lithium sulfide (Li3S2) in P21/c was studied in r²SCAN, where its ρ equals 1.68 g/cm^3, its decomposition energy (negative if stable) equals 91 meV per atom and its cohesive energy per atom equals 3.40 eV/atom.